formula; system; method; remark; Ga 1s binding energy shift without final-state effects, relative to the Ga average in the defect-free film [eV]; change in the atom's initial-state Ga 1s binding energy on introducing the defect [eV]
low-density amorphous InGaZnO4 (5.24 g/cm³); "Ga atom (neighbours O at 1.81, 1.85, 1.86 and 1.87 Å; nearest metal Zn at 2.99 Å; 2.36 Å from the defect) at interstitial H (charge +1; as a hydroxyl; nearest metals Ga at 2.4 Å, Zn at 2.4 Å, In at 3.1 Å, Ga at 3.3 Å and Ga at 3.3 Å)"; DFT-r2SCAN; "not checked against measurements; a learned potential made the glass; without the cell's charged background, about 0.2 eV higher per unit of positive charge; with the core hole its sign may differ"; -0.10; 0.34